hybrid DFT (HSE06) predicts that Al on Si's site next to Au on Si's site in diamond cubic Si (Fd-3m) (charge -1, spin 1/2, about Cs symmetry, nucleus: Si with 3 Si at 2.32 to 2.36 Å and 1 Au at 2.36 Å, 4.11 Å from the atom with the most spin) (remark: rough, as it's sensitive to the k-mesh; the isotropic part lacks core polarization) has a ²⁹Si A-tensor principal component of least magnitude of 23.3 MHz, a median-magnitude eigenvalue of A(²⁹Si) of 24.4 MHz and a largest-magnitude principal component of A(²⁹Si) of 28.5 MHz.
hybrid DFT (HSE06) gives a defect pair of P incorporated on the Si sublattice and C incorporated on the N sublattice in beta-trisilicon tetranitride (#176) (charge +1, spin 1/2, on the N site with 3 Si at a mean 1.73 Å, about Cs symmetry, nucleus: Si with 4 N at 1.73 to 1.75 Å, 3.4 Å from the atom with the most spin, mean of 2 alike) (remark: the isotropic part lacks core polarization) a ²⁹Si A-tensor principal component of least magnitude of 1.38 MHz, a median-magnitude eigenvalue of A(²⁹Si) of 2.76 MHz and a largest-magnitude principal component of A(²⁹Si) of 2.87 MHz.
hybrid DFT (HSE06) predicts that Cu incorporated on the Si sublattice in sinoite (disilicon dinitride oxide) (charge -1, spin 1, about C1 symmetry, nucleus: Si with 1 O at 1.64 Å and 3 N at 1.69 to 1.74 Å, 3.08 Å from the atom with the most spin) (remark: the isotropic part lacks core polarization) has a ²⁹Si A-tensor principal component of least magnitude of -1.49 MHz, a median-magnitude eigenvalue of A(²⁹Si) of -2.24 MHz and a largest-magnitude principal component of A(²⁹Si) of -4.71 MHz.
hybrid DFT (HSE06) predicts that a defect pair of an interstitial H atom and Al incorporated on the Si sublattice in 4H-carborundum (4H polytype, charge -1, spin 1/2, on the quasi-cubic site of Si, about Cs symmetry, nucleus: Si with 4 C at 1.87 to 1.91 Å and 1 H at 1.94 Å, 1.94 Å from the atom with the most spin, mean of 2 alike) (remark: this charge is never the stable one; the isotropic part lacks core polarization) has a ²⁹Si A-tensor principal component of least magnitude of -29.7 MHz, a median-magnitude eigenvalue of A(²⁹Si) of -31.1 MHz and a largest-magnitude principal component of A(²⁹Si) of -31.6 MHz.
hybrid DFT (HSE06) predicts that Fe incorporated on the Si sublattice in alpha-quartz silicon(IV) oxide (#154) (charge -2, spin 2, about C2 symmetry, nucleus: Si with 4 O at 1.55 to 1.65 Å, 3.14 Å from the atom with the most spin, mean of 2 alike) (remark: the isotropic part lacks core polarization) has a ²⁹Si A-tensor principal component of least magnitude of -2.48 MHz, a median-magnitude eigenvalue of A(²⁹Si) of -2.88 MHz and a largest-magnitude principal component of A(²⁹Si) of -4.03 MHz.